formula  space group  case  theory  remark  result
molybdenum tin sulfide (Mo₂SnS₆)  #156  Te on the S site (site 5 of 6), on 1 of 24 sublattice sites  r2SCAN+D3(BJ)  -  a-axis lattice constant 3.323 angstrom; lattice parameter c 18.57 angstrom; average nearest-neighbor distance at the 3-coordinate dopant site 2.715 angstrom; lattice volume change on a per-atom basis 1.954 %
Sr-Ca-Cu compound SrCa₃Cu₄  #156  (112̄0) face, film thickness 4.2 Å  r2SCAN meta-GGA  -  mean nearest-neighbour distance 2.645 angstrom; separation of the film's two opposite outermost atomic planes 2.136 angstrom; minimum nearest-neighbour distance 2.337 angstrom
BiSbSc₂  #57  (010) face, film thickness 10.8 Å  HISS  doubtful: it includes the strain energy of another functional's geometry  surface energy σ 0.91 J/m²
strontium lanthanum selenide (SrLa₄Se₅)  #139  (110) face, film thickness 12.1 Å  HSE06 hybrid DFT  -  calculated VBM–CBM gap 0.00 eV
beryllium silver tin telluride (BeAg₂SnTe₄)  #121  Pb on the Ag site, on 1 of 8 sublattice sites  M06-SX  doubtful: the average over energy may be far from the value at the Fermi level itself, and can even change the other way  mean density of states in a window of roughly ±0.4 eV centred on E_F 0.121 states/eV per atom
Sc4Pt2Ag  R-3m  (0001) surface, 7.4 Å film  r2SCAN meta-GGA  -  mean density of states in a window of roughly ±0.2 eV centred on E_F 0.589 states/eV per atom
Y2PtAl  P4/mmm  (110) surface, 10.0 Å film  SG4  -  calculated VBM–CBM gap 0.00 eV
zirconium titanium germanide (Zr₂Ti₃Ge₄)  #14  (100) face, film thickness 13.0 Å  r2SCAN meta-GGA  -  work function φ 4.78 eV
calcium silver gallium nitride (Ca₂AgGaN)  #11  (010) face, film thickness 7.2 Å  r2SCAN meta-GGA  -  calculated VBM–CBM gap 0.00 eV
Sc-Au-Al compound Sc₃AuAl₂  #123  (110) face, film thickness 4.8 Å  DFT (PBEsol)  -  calculated VBM–CBM gap 0.00 eV
nickel silver fluoride (NiAgF₂)  #166  (112̄0) face, film thickness 8.7 Å  HISS  -  total magnetic moment per atom 0.49 μB per atom
Mn3Co7  P4/mmm  -  PET-OMat-S (machine-learned potential)  not the ground state  polycrystalline shear modulus in the Voigt-Reuss-Hill approximation 107.9 GPa; Young's modulus E in the Hill approximation 254.1 GPa; elastic stiffness constant C11 310.6 GPa; elastic stiffness constant C12 12.87 GPa; elastic stiffness constant C13 87.40 GPa; elastic stiffness constant C33 190.2 GPa
La2PdAgGe2  P-6m2  -  r2SCAN+SOC  -  mean density of states in a window of roughly ±0.4 eV centred on E_F 0.616 states/eV per atom
uranium thallium selenide (U₂TlSe₆)  #71  (100) face, film thickness 7.8 Å  DFT (PBEsol)  -  surface energy σ 0.87 J/m²
black P  Cmce  Br substituting for P, 1 in 24  r2SCAN+D3(BJ)  -  a-axis lattice constant 3.309 angstrom; b 10.88 angstrom; lattice parameter c 4.420 angstrom; average nearest-neighbor distance at the 3-coordinate dopant site 2.723 angstrom; lattice volume change on a per-atom basis 2.741 %
scandium bismuth sulfide (Sc₂BiS)  #59  -  PET-OMAD-S (machine-learned potential)  -  V/N 21.8 Å3/atom
RhPoAt  C2/m  sheet, 2 layers  HSE06+D3(BJ)  -  electron affinity (EA) 3.91 eV
Ru-Pt-Al compound Ru₃PtAl₄  #166  neutral Al on the Ru site (8-fold site), supercell of 32 atoms  r2SCAN meta-GGA  -  mean density of states in a window of roughly ±0.4 eV centred on E_F 0.187 states/eV per atom
Sn2HgBi2  P-1  (001) surface, 23.0 Å film  OFR2  doubtful: it includes the strain energy of another functional's geometry  surface energy σ 0.55 J/m²
SrCa2Al  -  (110) film, about 8 Å thick (on the ordered crystal's own axes), with Y for the outermost Ca  HSE06 hybrid DFT  -  calculated VBM–CBM gap 0.00 eV
tungsten molybdenum carbide (W₃MoC₄)  #44  (100) face, film thickness 7.2 Å  r2SCAN meta-GGA  -  surface energy σ 3.90 J/m²
hafnium germanide (Hf₅Ge₃)  #193  Be on the Ge site, on 1 of 12 sublattice sites  PET-OMat-S (machine-learned potential)  -  substitutional energy 1.54 eV
Fe-Pt-Cu-Ni compound Fe₂Pt₂Cu₅Ni  #6  -  r2SCAN meta-GGA  doubtful: it includes the strain energy of another functional's geometry  ΔE_mix vs. R3m FePtNi₃ and R3m FePtCu₃ 12.61 meV/atom
Fe-Ir-Ni compound FeIr₂Ni₈  #12  (001) face, film thickness 10.9 Å  HSE06 hybrid DFT  doubtful: it includes the strain energy of another functional's geometry  surface energy σ 2.30 J/m²
FePSe  #14  neutral P monovacancy, supercell of 48 atoms  DFT (PBEsol)  -  total magnetic moment per cell 0.993 μB; highest spin moment of any atom 0.514 μB
Zr3NbCu2  P4/mmm  Ta substituting for Nb, 1 in 4  optB88-vdW  doubtful: it includes the strain energy of another functional's geometry  substitutional energy 0.20 eV
MoNbS₂Se₂  #156  Sb on the Se site (next to 3 Nb), on 1 of 8 sublattice sites  r2SCAN+D3(BJ)  -  a-axis lattice constant 3.279 angstrom; lattice parameter c 12.93 angstrom; average nearest-neighbor distance at the 3-coordinate dopant site 2.923 angstrom; lattice volume change on a per-atom basis 0.681 %
titanium vanadium silicide (Ti₂VSi₃)  #38  neutral Si monovacancy (site 2 of 3), 36-atom supercell, referenced to the pure elements  r2SCAN meta-GGA  -  E_f 1.96 eV
calcium niobium nitride (Ca₂NbN₃)  #15  (001) face, film thickness 7.9 Å  HSE06 hybrid DFT  -  calculated minimum direct energy gap 2.696 eV
yttrium aluminum selenide (Y₄AlSe₂)  #63  (010) face, film thickness 13.2 Å  DFT (PBEsol)  -  surface energy σ 1.10 J/m²
strontium tantalum oxide (SrTa₄O₁₁)  #182  P on the O site (site 2 of 3), on 1 of 22 sublattice sites  DFT (PBEsol)  -  calculated gap between the highest occupied and lowest unoccupied levels 0.727 eV
S₅Sc₈Se₂Te₃  #1  -  MACE-MPA-0 (machine-learned potential)  -  bulk modulus B 55 GPa